* Au3AgZn4 [R-3m], (11-20) face, film thickness 6.6 Å: optPBE-vdW (remark: doubtful: it includes the strain energy of another functional's geometry) surface energy per unit area 0.8 J m-2
* IrIn2BiO8 [Cmmm], (010) face, film thickness 10.4 Å: GGA-PBEsol (remark: not the ground state) surface energy per unit area 0.5 J m-2
* Pb4Se3Te [Imm2], (100) surface, 12.4 Å film: PET-MAD-S 1.6 (machine-learned potential) surface energy per unit area 0.2 J m-2
* Pd2TeSe6 [P-31m], (11-20) surface, 13.4 Å film: HSE (remark: doubtful: it includes the strain energy of another functional's geometry) surface energy per unit area -0.1 J m-2
* V2AgO6 [P-1], (100) face, film thickness 3.5 Å: GGA-PBEsol surface energy per unit area 0.3 J m-2
* TaMo6 [R-3m], (10-11) face, film thickness 7.6 Å: LDA (remark: doubtful: it includes the strain energy of another functional's geometry) surface energy per unit area 3.7 J m-2
* Rb2CdO2 [Pbcn], (001) face, film thickness 9.4 Å: r²SCAN surface energy per unit area 0.4 J m-2
* UReB4 [Cmmm], (010) surface, 9.3 Å film: MS1 (remark: doubtful: it includes the strain energy of another functional's geometry) surface energy per unit area 2.8 J m-2